DFT results

WCl6 on clean Mo(110), non-dissociative adsorption, θ = 0.89 nm⁻²
functional: r²SCAN+rVV10
remark: at best metastable, as a reacted form is lower in r2SCAN+rVV10
shortest bond from adsorbate Cl to surface Mo: 2.50 Å
largest change in W-Cl bond length on adsorption: 0.351 Å

CH3Cl adsorbed on Mo/N-terminated β-Mo2N(001)
functional: rev-vdW-DF2
shortest bond from adsorbate Cl to surface Mo: 2.55 Å
C-H bond length within the adsorbate: 1.09 Å
C-Cl bond length within the adsorbate: 1.83 Å

atomic Cl adsorbed on a free monolayer of MoS2, with one top S in 16 missing, coverage of 0.72 nm⁻²
functional: r²SCAN+rVV10
shortest bond from adsorbate Cl to surface Mo: 2.49 Å

Cl atom adsorbed on the Si-terminated Mo5Si3(110) surface
functional: rev-vdW-DF2
shortest bond from adsorbate Cl to surface Mo: 2.48 Å

SiCl2I on the Mo/Si-terminated (110) surface of tetragonal MoSi2
functional: rev-vdW-DF2
shortest bond from adsorbate Cl to surface Mo: 2.62 Å
shortest bond from adsorbate Si to surface Mo: 2.48 Å
shortest bond from adsorbate Si to surface Si: 2.76 Å
shortest bond from adsorbate I to surface Mo: 2.89 Å
longest Cl-Si bond length within the adsorbate: 2.36 Å
Si-I bond length within the adsorbate: 2.82 Å

SiCl2 adsorbed on the (110) facet of Mo3Si with Si as the terminating layer
functional: rev-vdW-DF2
shortest bond from adsorbate Cl to surface Mo: 2.68 Å
shortest bond from adsorbate Si to surface Si: 2.36 Å
shortest bond from adsorbate Si to surface Mo: 2.45 Å
longest Cl-Si bond length within the adsorbate: 2.21 Å